Simulation summary

According to r²SCAN+rVV10, Pm-3m ScPd3(110) on I4/m Nb5Se4(100) has an ideal work of separation of 1.54 J/m2, a shortest nearest-neighbor distance across the interface of 2.46 angstrom and a contact potential of 0.182 eV.
According to r²SCAN+rVV10, Si2N2O(010) covered by Si(111) has an ideal work of separation of 2.44 J/m2, a shortest nearest-neighbor distance across the interface of 1.77 angstrom and a dipole potential step across the interface of -0.267 eV.
At the r²SCAN+rVV10 level, CoSi2(111) covered by Cu(111) shows an ideal work of separation of 3.17 J/m2, a shortest nearest-neighbor distance across the interface of 2.21 angstrom and a contact potential of -0.258 eV.
At the r²SCAN+rVV10 level, SrN2O6(100) covered by TiB(101) (remark: this method failed a lab check: work of separation) shows an ideal work of separation of 6.31 J/m2.
According to r²SCAN+rVV10, Cs2PtC2(10-10) covered by ZnGa2O4(111) has an ideal work of separation of 1.65 J/m2, a shortest nearest-neighbor distance across the interface of 2.39 angstrom and a dipole potential step across the interface of 2.71 eV.
At the r²SCAN+rVV10 level, SrTiO3(100) covered by Na2S(111) shows an ideal work of separation of 1.05 J/m2, a shortest nearest-neighbor distance across the interface of 2.34 angstrom and a dipole potential step across the interface of -1.37 eV.
At the r²SCAN+rVV10 level, I-43m Pd16S7(110) on Fm-3m Rh(110) shows an ideal work of separation of 3.53 J/m2, a shortest nearest-neighbor distance across the interface of 2.28 angstrom and a contact potential of 0.344 eV.
At the r²SCAN+rVV10 level, monoclinic HfZrO4(10-2) [ferroelectric hafnia (210)] covered by Pt(111) (remark: this method failed a lab check: work of separation) shows an ideal work of separation of 1.56 J/m2.
According to r²SCAN+rVV10, BaSnO3(100) covered by hexagonal CuI(10-10) has an ideal work of separation of 0.585 J/m2, a shortest nearest-neighbor distance across the interface of 1.95 angstrom and a dipole potential step across the interface of 0.626 eV.
According to r²SCAN+rVV10, Zn2SnO4(011) [spinel (111)] covered by ZrTe2(0001), fit 2 (remark: this method failed a lab check: work of separation) has an ideal work of separation of 0.319 J/m2.
At the r²SCAN+rVV10 level, SrBi2O4(100) covered by LiI(110) shows an ideal work of separation of 0.376 J/m2, a shortest nearest-neighbor distance across the interface of 1.98 angstrom and a dipole potential step across the interface of 1.85 eV.
At the r²SCAN+rVV10 level, CaO2(001) covered by TiN(100) (remark: this method failed a lab check: work of separation) shows an ideal work of separation of 2.01 J/m2.
At the r²SCAN+rVV10 level, Pd(110) covered by Ga(001) shows an ideal work of separation of 4.22 J/m2, a shortest nearest-neighbor distance across the interface of 2.46 angstrom and a contact potential of -0.639 eV.
According to r²SCAN+rVV10, P63/mmc MoSe2(0001) on P4mm PbTiO3(100) has an ideal work of separation of 0.498 J/m2, a shortest nearest-neighbor distance across the interface of 2.96 angstrom and a dipole potential step across the interface of -0.155 eV.
At the r²SCAN+rVV10 level, tetragonal ZrO2(001) covered by Ni(100) (remark: this method failed a lab check: work of separation) shows an ideal work of separation of 2.08 J/m2.
At the r²SCAN+rVV10 level, As2Se3(010) covered by K2Pt(110) shows an ideal work of separation of 0.746 J/m2, a shortest nearest-neighbor distance across the interface of 2.36 angstrom and a dipole potential step across the interface of -1.98 eV.
At the r²SCAN+rVV10 level, Fm-3m NbN(100) on R-3m NaScO2(10-14) (remark: this method failed a lab check: work of separation) shows an ideal work of separation of 2.53 J/m2.
At the r²SCAN+rVV10 level, tetragonal BaTiO3(100) covered by KNbO3(100) shows an ideal work of separation of 1.14 J/m2, a shortest nearest-neighbor distance across the interface of 2.00 angstrom and a dipole potential step across the interface of -2.68 eV.
At the r²SCAN+rVV10 level, Pb3O4(100) covered by KTaO3(110) shows an ideal work of separation of 1.04 J/m2, a shortest nearest-neighbor distance across the interface of 2.01 angstrom and a dipole potential step across the interface of 0.331 eV.
At the r²SCAN+rVV10 level, I41/amd Sn(110) on Pm-3m Ti3AlN(100) shows an ideal work of separation of 2.05 J/m2, a shortest nearest-neighbor distance across the interface of 2.65 angstrom and a contact potential of 0.423 eV.
At the r²SCAN+rVV10 level, Ba2ZnAs2(010) covered by LiPd(10-10), fit 3 (remark: this method failed a lab check: work of separation) shows an ideal work of separation of 1.50 J/m2.
According to r²SCAN+rVV10, BaZrO3(100) covered by KAs(001) has an ideal work of separation of 0.729 J/m2, a shortest nearest-neighbor distance across the interface of 2.65 angstrom and a dipole potential step across the interface of -0.838 eV.
At the r²SCAN+rVV10 level, LiB3O5(100) covered by CdZnTe2(112) [zincblende (110)] shows an ideal work of separation of 0.211 J/m2, a shortest nearest-neighbor distance across the interface of 1.97 angstrom and a dipole potential step across the interface of 0.859 eV.
At the r²SCAN+rVV10 level, TiIr3(100) covered by TaN(10-10) [P-6m2] shows an ideal work of separation of 3.52 J/m2, a shortest nearest-neighbor distance across the interface of 2.01 angstrom and a contact potential of 0.485 eV.